Simulation summary

When the reaction O-H* + Ru(EtCp)(NC4H4) → O-Ru(EtCp)* + pyrrole (Ru(EtCp)(NC4H4) = (ethylcyclopentadienyl)(pyrrolyl)ruthenium) at a full inhibitor layer of (dimethylamino)trimethylsilane (bound by SiMe3(NMe2) + H* → SiC3H9* + C2H7N; 0.7 per nm²) on SiOCH model surface of methylated a-SiO2 (2.8 Si-CH3/nm², 1.4 OH/nm²) (1.45 nm² supercell, gas pressure 10 Pa) is calculated with transition-state theory on r²SCAN+rVV10 (remark: not checked against measurements; one patch of a glass that a learned potential made; the slab may have a lower form; with estimated vibrations), the kB T² d ln k_des/dT for the gaseous product at 250 °C is 0.92 eV, the log10(A_des / s⁻¹) for the gaseous product at 250 °C is 17.4 and the base-10 logarithm of the product desorption rate constant in s⁻¹ at 250 °C is 8.6.
We ran transition-state theory on r²SCAN+rVV10 on the reaction N-H* + MoCl5 → N-MoCl4* + HCl at a full inhibitor layer of 2,2,6,6-tetramethyl-3,5-heptanedione (enol) (bound by Hthd + NH2* → C11H19O2* + NH3; 1.7 per nm²), less one molecule per cell, on amorphous Si3N4, surface groups: 4.3 NH2/nm² + 4.3 NH/nm² (1.16 nm² supercell, gas pressure 10 Pa) (remark: not checked against measurements; its edge-sharing tetrahedra may be unusually reactive; one patch of a glass that a learned potential made; the reference layer relaxed to a lower form; the slab has a lower form; with estimated vibrations) and found that its kB T² d ln k_des/dT for the gaseous product at 400 °C is 0.92 eV, its log10(A_des / s⁻¹) for the gaseous product at 400 °C is 16.0 and its base-10 logarithm of the product desorption rate constant in s⁻¹ at 400 °C is 9.1.